[GGA-PBEsol] Co1 Fe2 Ni2 (space group R-3m, #166): volume = 11 Å³/atom
[GGA-PBEsol] Ba1 O8 Sr1 W2 (space group I-4, #82), +0.75% biaxial strain in the (001) plane: volume = 16 Å³/atom